{"compound": "Li2O", "space_group": "P42/mnm", "system": "+3% biaxial strain in the (001) plane, other dimensions held", "method": "rigid-ion Morse (force field)", "E_strained − E_unstrained [meV per atom]": 8.784, "average in-plane normal stress (+ tensile, − compressive) [GPa]": 4.387}
{"compound": "AgHfSc2", "space_group": "P4/mmm", "method": "PET-OMat-S (machine-learned potential)", "Hill-averaged shear modulus G_H [GPa]": 33.81, "Young's modulus E in the Hill approximation [GPa]": 87.73, "second-order elastic constant C11 [GPa]": 117.4, "second-order elastic constant C12 [GPa]": 40.92, "second-order elastic constant C13 [GPa]": 59.84, "second-order elastic constant C33 [GPa]": 93.58}
{"compound": "Cd7MgSSe7", "space_group": "P3m1", "system": "(0001)-plane biaxial strain: -1%", "method": "hybrid DFT (HSE06)", "remark": "without LO-TO splitting", "ω_max(Γ) [cm⁻¹]": 309}
{"compound": "Zn2HgMg2Te5", "space_group": "R3m", "system": "+2.25% shear, axes [0001] and [11-20]", "method": "PET-OMAD-S (machine-learned potential)", "remark": "without LO-TO splitting", "ω_max(Γ) [cm⁻¹]": 276}
{"compound": "Rh4SrP3", "space_group": "P4/mmm", "method": "PET-MAD-S 1.6 (machine-learned potential)", "E_f [eV per atom]": -0.99}
{"compound": "AuCs5O2Te", "space_group": "P4/mmm", "method": "DFT-PBEsol", "remark": "doubtful", "harmonic average of the effective mass of holes over crystal directions [m0]": 1.726}
{"compound": "SnSrN2", "space_group": "I-42d", "method": "PET-OMat-S+D3(BJ) (machine-learned potential)", "softest optical mode frequency at q = 0 (negative if unstable) [cm⁻¹]": 117.4}
{"compound": "Sc3NaK2Se6", "space_group": "Cm", "method": "DFT (r2SCAN)", "ρ_calc [g/cm³]": 3.862, "mean nearest-neighbor separation [Å]": 2.827, "unit cell dimension a [Å]": 6.857, "length of lattice vector b [Å]": 11.88, "lattice parameter c [Å]": 7.836, "conventional unit cell angle β [degrees]": 106.9}